Calculated properties

Crystal & Symmetry & Functional & Remark & Energy of mixing from TiV2Mn and HfV2Mn in the Immm structure [meV/atom] \\
\hline
Hf2TiV6Mn3 & Immm & AM05 & doubtful: it includes the strain energy of another functional's geometry & 3.696 \\